Simulation summary

crystal	symmetry	system	method	remark	result
SnO2 (P42/mnm) with V on 4.17% of the Sn sites (1.1×10²¹ cm⁻³)	-	periodic array of neutral dopants, at the undoped r2SCAN lattice, no spin-orbit coupling	r²SCAN	not checked against measurements	band centre of the lowest spin-minority V d band within the conduction band, measured from the valence band maximum 3.01 eV; E_min(V d, minority spin, CB) − E_VBM 2.89 eV; maximum energy of the lowest minority-spin V d-like conduction-band resonance above E_VBM 3.17 eV; electron filling of the lowest spin-minority V d-derived level in the conduction band 0.0 %; V site-projected fraction of the lowest minority-channel V d-like CB state 82 %
GaAs	-	Cu(Ga)–As(Ga) pair, in its lowest form at each charge	HSE06	-	donor level (+/0) above Ev 0.05 eV; shift per unit pressure of the (+1/0) defect level measured from the valence band edge, ET − EV -5 meV/GPa; pressure coefficient of the depth of the (+1/0) charge transition level below the conduction band edge 122 meV/GPa
InP	-	O(P)–N(P) pair, charge 0, spin 1/2, about Cs symmetry	PBEsol on HSE06 geometries	-	sum of In atomic spin populations 0.46 electrons; sum of N atomic spin populations 0.08 electrons; sum of O atomic spin populations 0.07 electrons; sum of P atomic spin populations 0.38 electrons
intermediate in the gas-phase exchange of ligands between WHF5 and BH3 to give WH2F4 and BH2F	-	singlet, with both the old and the new bonds	ωB97X-D3(BJ)	-	relative entropy at 298 K and 1 bar (vs. separated reactants) -163.1 J/(mol K); d(W–B) of the additional bond between the reactants 2.53 Å; Mayer bond order for the additional inter-reactant W-B bond 0.25; Hirshfeld group charge Q of the atoms originating from the first reactant 0.05 e
CoSi2	Fm-3m, No. 225	fluorite-type structure, under a constant hydrostatic tension of 2 GPa, in shear on (001) along [110], other stresses relaxed, stress and strain counted from the hydrostatic state	r²SCAN	the structure may change to another form before the highest stress; past the first instability in r2SCAN	ΔH_strain at 31.5% shear strain 314.6 meV/atom; ΔH_strain at 35% shear strain 388.2 meV/atom; ΔH_strain at 38.5% shear strain 466.9 meV/atom; ΔH_strain at 40.2% shear strain 507.9 meV/atom; ΔH_strain at 42% shear strain 584.2 meV/atom
BN	F-43m	C on B's site next to C on B's site, charge +1, spin 1/2, about Cs symmetry, nucleus: B with 4 N at 1.55 to 1.57 Å, 2.34 Å from the atom with the most spin	HSE06	-	CQ(¹¹B) 0.34 MHz; asymmetry of the EFG tensor 0.53; integrated spin magnetization in the atom's Voronoi volume 0.022 electrons; Ns↑ − Ns↓ in the atom's PAW sphere 0.004 electrons; p contribution to the site's PAW-sphere spin magnetisation 0.009 electrons
Pd2Al3	P-3m1, No. 164	freestanding NW (wire axis ∥ [2-1-10], D = 0.58 nm), 7 atoms per repeat, as Al4Pd3	PBEsol + non-self-consistent spin-orbit coupling on rescaled r2SCAN geometries	-	Fermi-level DOS per atom 0.632 states/(eV atom)
solid In(C7H13N2)(Me)2 (C7H13N2 has SMILES CN=C(C)C=C(C)[N-]C)	-	molecular crystal, space group P21212, hypothetical packing copied from the Al analogue	rev-vdW-DF2	this method missed its lab check on differences between like compounds; melting and decomposition are ignored; this method overstates metal-organics' vapor pressures, on average over tenfold; the real compound may be bridged, and far less volatile; a very soft mode may overstate the entropy and pressure; this functional's sublimation energies depend on the pseudopotentials	log10 VP (Pa, 25 °C) -0.1